a Si vacancy near the interface of SiO2 on relaxed Si0.5Ge0.5(001), 0.8 Å into the Si0.5Ge0.5 from interface 2, at a site bonded to 1 Ge + 2 O + 1 Si by HISS (remark: one site in one model; includes a wider rearrangement of the stack; the same calculation in HSE06 missed its lab check) -> transition level above valence band of Si0.5Ge0.5 (+1/0) 0.05 eV